At the PBEsol on HSE06 geometries level, Cu on Si's site in 4H-SiC in P63mc (4H polytype, charge 0, spin 3/2, on the hexagonal site of Si, about C3v symmetry, nucleus: C with 4 Si at 1.88 to 1.90 Å, 4.77 Å from the atom with the most spin, mean of 3 alike) shows a ¹³C isotropic hyperfine parameter a$_{iso}$ of 2.79 MHz, a ¹³C anisotropic hyperfine parameter b (A∥ = a + 2b) of 1.13 MHz and a Voronoi atomic spin population ρ of 0.031 electrons.
At the HSE level, a divacancy (V2) in diamond (C) (charge +1, spin 1/2, about Cs symmetry, nucleus: C with 3 C at 1.49 to 1.51 Å, 2.64 Å from the atom with the most spin) (remark: may be spin-contaminated) shows a ¹³C isotropic hyperfine parameter a$_{iso}$ of -101 MHz, a ¹³C anisotropic hyperfine parameter b (A∥ = a + 2b) of -33.9 MHz, a Voronoi atomic spin population ρ of -0.339 electrons, a s-orbital spin population in the atom's PAW sphere of -0.021 electrons and a p-orbital spin population in the atom's PAW sphere of -0.194 electrons.